Task: estimate the PBEsol on r2SCAN+rVV10 geometries result for an unsupported 4-cation-layer Hf0.5Zr0.5O2 (110) slab cleaved from the tetragonal P42/nmc phase (2 O replaced (2 F for each) per 26 Å² surface cell per side, layer-by-layer Hf/Zr ordering, indices of the 3.6 × 3.6 × 5.2 Å bulk cell) (remark: not checked against measurements; the film left that phase as it relaxed, and what it became depends on the search; the bare film was held to its symmetry).
Answer: total-energy change per oxygen atom of the bare film replaced by 2 F, with uptake of HF and release of H2O (exothermic if negative) -2.890 eV

Task: estimate the scalar-relativistic MP2 result for an isolated pair of neutral B and As atoms (lowest electronic state found, relative to the separate atoms) (remark: not checked against measurements).
Answer: V(r = 0.1 Å) 11470.2 eV, V(r = 0.125 Å) 7942.2 eV, V(r = 0.15 Å) 5734.3 eV, V(r = 0.2 Å) 3257.3 eV, V(r = 0.25 Å) 2032.5 eV and V(r = 0.3 Å) 1369.6 eV

Q: What does PBEsol give for the band of the twist of SiH2 bonded to two Si (one mode per cell) at the reacting site before the step H* + H* → H2(g) (with both atoms from the first of two neighbouring top atoms that aren't dimerised (SiH-H and GeH-H); each site atom also has an outer H) on Si(001)(2×1)-H (2.4 nm² surface cell) (remark: not checked against measurements)?
A: The IR intensity per cell with the field normal to the surface is 0.0 km/mol.

Task: estimate the transition-state theory on r2SCAN+rVV10 result for the reaction Si-O + HCl → Si-Cl + H-O of one molecule with one Si-O bond in amorphous carbon-doped silicon oxide (SiCOH) with a methyl/Si molar ratio of one third (represented by Si30C10O55H30) (breaking one 1.62 Å bond, chosen for its low saddle-point energy, between an attacked Si with 4 O ligands and a leaving O linking 2 Si at an angle of 122°) (remark: not checked against measurements; the glass is a bond-switching model; no tunnelling or back reaction).
Answer: log10(A/s⁻¹) at 25 °C (ZPE term included in A) 11.9, log₁₀ k (k in s⁻¹, from the reactant complex, 400 °C) 3.0, log10(r/s⁻¹) for the per-bond rate r at 400 °C and an equilibrium gas pressure of 1 bar -0.7, log10(A/s⁻¹) at 400 °C (ZPE term included in A) 11.6, log₁₀ k (k in s⁻¹, from the reactant complex, 900 °C) 6.5 and log10(r/s⁻¹) for the per-bond rate r at 900 °C and an equilibrium gas pressure of 1 bar 1.9